Simulation summary

Y4Sc2C3S3 in C2/c by r2SCAN => elastic constant (C46) -0.1 GPa
Ta5Sb4 in I4/m by r2SCAN => elastic constant (C11) 157 GPa, elastic constant (C12) 115 GPa, elastic constant (C13) 71.1 GPa, elastic constant (C33) 175 GPa, elastic constant (C44) 86.7 GPa, elastic constant (C66) 84.2 GPa
La4CoPd3 in Pmm2 by r2SCAN => elastic constant (C11) 85.1 GPa, elastic constant (C12) 53.3 GPa, elastic constant (C13) 44.3 GPa, elastic constant (C22) 84.8 GPa, elastic constant (C23) 60.5 GPa, elastic constant (C33) 77.2 GPa
Sr3Ni2In3 in C2/m by r2SCAN => elastic constant (C44) 27.4 GPa, elastic constant (C55) 10.9 GPa, elastic constant (C66) 39.4 GPa, elastic constant (C15) 4.9 GPa, elastic constant (C25) -1.1 GPa, elastic constant (C35) -2.9 GPa
HfTi4Zn5 in P4/mmm by r2SCAN => elastic constant (C11) 145 GPa, elastic constant (C12) 101 GPa, elastic constant (C13) 104 GPa, elastic constant (C33) 155 GPa, elastic constant (C44) 102 GPa, elastic constant (C66) 105 GPa
ScTaS4 in C2/m by r2SCAN+rVV10 => elastic constant (C44) 51.6 GPa, elastic constant (C55) 32.3 GPa, elastic constant (C66) 19.7 GPa, elastic constant (C15) -9.0 GPa, elastic constant (C25) -5.6 GPa, elastic constant (C35) -35.3 GPa
TlZrPS5 in P-1 by r2SCAN+rVV10 => elastic constant (C45) -3.2 GPa, elastic constant (C46) 1.5 GPa, elastic constant (C56) -1.2 GPa
YSc2Ni in Pnma by r2SCAN => elastic constant (C11) 101 GPa, elastic constant (C12) 43.6 GPa, elastic constant (C13) 44.8 GPa, elastic constant (C22) 89.5 GPa, elastic constant (C23) 51.0 GPa, elastic constant (C33) 102 GPa